| crystal | case | theory | remark | ⟨E_onset⟩ of the O K edge (mean of 17 sites, σ_abs = 0.25 Mb, broadening 1 eV, aligned to exp. ZnO peak) [eV] | oxygen K-edge X-ray absorption threshold, lowest of 17 sites, taken where the cross section reaches 0.25 Mb with 1 eV broadening and calibration against the measured peak of ZnO [eV] | photon energy at which the O K-edge absorption cross-section rises to 0.25 Mb (highest of 17 sites, 1 eV broadening, calibrated on the experimental ZnO peak) [eV] | SD (1σ) of the O K-edge XANES onset energy over 17 sites [eV] | average O K-edge NEXAFS onset energy (4 sites each bonded to 1 In and 2 Ga, 0.25 Mb cross-section criterion, 1 eV broadening, aligned using the experimental ZnO peak) [eV] | onset energy E_onset of the O K absorption edge at 0.25 Mb (average of the 3 sites with a first coordination shell of 1 In, 1 Ga and 1 Zn, 1 eV broadening, calibrated against the measured ZnO peak) [eV] |
|---|---|---|---|---|---|---|---|---|---|
| a-InGaZnO4 at a low density of 5.24 g/cm³ | O atom (of those within 4 Å) whose 1s level changes most at an O vacancy (charge 0) | r2SCAN with a full core hole | such values missed their lab check; a learned potential made the glass; some sites include a lasting rearrangement of the glass | 531.80 | 530.51 | 532.40 | 0.54 | 531.96 | 531.64 |